Calculated properties

1. Mn2Co2SbAs (P-4m2), 2 + 2 superlattice: r²SCAN (remark: doubtful: it includes the strain energy of another functional's geometry) enthalpy of formation -0.22 eV per atom
2. SrH2 (Fm-3m, No. 225): r2SCAN+D3(BJ) enthalpy of formation -0.66 eV per atom; vs experiment: SrH2 (α, PbCl2 type, Pnma): formation enthalpy -177 kJ/mol (298 K)